Calculated properties

* HfSe$_2$, isolated sheet: r²SCAN electron band mass 0.37 mₑ
* ordered AlAs$_{0.125}$P$_{0.125}$Sb$_{0.75}$ [Amm2], +3.6% shear deformation between [001] and [100]: mBJ electron band mass 0.27 mₑ
* Al$_5$NP$_4$ [Imm2], -1.6% axial strain in the [010] direction: PBE electron band mass 0.45 mₑ
* H$_2$CdGeO$_4$ [Pm], -0.5% (001) biaxial strain: PBEsol electron band mass 0.26 mₑ